Q: What does evGW0@r2SCAN give for LiGeP (P6_3mc)?
A: The computed band-gap energy is 0.99 eV.

Task: estimate the r²SCAN result for Sc2FeCo3 (R-3m) (+1.6% biaxial strain in the (0001) plane, other dimensions held).
Answer: computed band-gap energy 0.00 eV